DFT results

Compound  System  Functional  Remark  Core-level Ga 2p3/2 binding-energy shift (relative to the substrate's own line) [eV]
β-Ga2O3 (010) surface without adsorbates  surface Ga atom (bonded to 3 O, and to O of the adsorbate; level with the adsorbate-free surface's top heavy atom; one of 2 alike) beside reacted H2O2 (split into O2 (on Ga) and 2 × H (on O)), areal coverage of 0.73 per square nanometer  HSE06 ΔSCF on r2SCAN+rVV10 geometries  its lab check passed, but had no case like this; the surface is metastable, as it has a lower form; other products may be lower  0.31
clean (110) surface of GaAs  surface Ga atom (bonded to 3 As, and to O of the adsorbate; 0.5 Å below the adsorbate-free surface's top heavy atom) beside intact adsorbed H2O, areal coverage of 0.74 per square nanometer  HSE06 ΔSCF on r2SCAN+rVV10 geometries  its lab check passed, but had no case like this  0.22